Simulation summary

According to LAK, strontium antimonide (SrSb) (Immm, No. 71) has a DOS within ~0.2 eV of EF of 0.111 states/eV per atom.
At the PBEsol level, ordered Ga1.5Al0.5NP (R3m, No. 160) shows a DOS within ~0.2 eV of EF of 0.083 states/eV per atom, a Voigt–Reuss–Hill shear modulus of 53.69 GPa, an aggregate Young's modulus Y (VRH) of 138.7 GPa, a single-crystal elastic constant C11 of 177.8 GPa, a single-crystal elastic constant C12 of 73.87 GPa and a single-crystal elastic constant C13 of 61.82 GPa.